First-principles data

We ran r²SCAN on an O vacancy near the interface of amorphous SiO2 on amorphous InGaZnO4 (2.2 Å into the amorphous InGaZnO4 from interface 2, at a site bonded to 1 Ga + 2 Zn) (remark: one site in one model; a metastable level in HSE06; the glass itself may hold the carrier; the same calculation in HSE06 missed its lab check) and found that its Fermi level above the amorphous InGaZnO4 VBM at which charge states +1 and 0 have equal formation energy is 1.17 eV.

When a near-interface O vacancy with added NH, for a-Al2O3 on a-InGaZnO4 (6.4 Å into the amorphous InGaZnO4 from interface 1) is calculated with r²SCAN (remark: one site in one model; a metastable level in HSE06; the glass itself may hold the carrier; the passivant doesn't stay bonded at the defect; the same calculation in HSE06 missed its lab check), the Fermi level above the amorphous InGaZnO4 VBM at which charge states +2 and +1 have equal formation energy is 1.06 eV.